Computed values

Q: What does DFT-r2SCAN give for a sheet of BN (space group P-6m2) (4 layers) (remark: doubtful)?
A: The ionization potential is 6.11 eV.

Q: What does DFT-r2SCAN give for Ga substituting for Fe in B2 CoFe (space group Pm-3m) (1 in 16)?
A: The density of electronic states g(E) within roughly 0.4 eV on either side of the Fermi level is 0.327 states/eV per atom, the spin polarization near E_F is -18.21 %, the M_tot per cell is 72.5 μ_B and the highest spin magnetic moment among all atomic sites is 3.060 μ_B.

Task: estimate the SevenNet-0+D3(BJ) (machine-learned potential) result for ZnCdGeSiO6 (space group R3).
Answer: G_VRH 50.87 GPa, Young's modulus (Voigt–Reuss–Hill average) 138.1 GPa, second-order elastic constant C11 320.4 GPa, second-order elastic constant C12 150.4 GPa, second-order elastic constant C13 87.54 GPa and second-order elastic constant C33 211.4 GPa

Task: estimate the rev-vdW-DF2 result for face-centered cubic Ti(110) (thickness t = 7.2 Å).
Answer: density of electronic states g(E) within roughly 0.2 eV on either side of the Fermi level 1.615 states/eV per atom